Computed values

Within r2SCAN+rVV10, SiMe2(NMe2)2 adsorbed on bare In0.5Ga0.5As(110) (undissociated, 0.69 molecules/nm²) (remark: the alloy is an ordered stand-in) is found to have a shortest bond from adsorbate N to surface In of 2.39 Å, a largest change in Si-N bond length on adsorption of 0.101 Å, a largest change in C-N bond length on adsorption of 0.033 Å and a largest change in Si-C bond length on adsorption of -0.015 Å.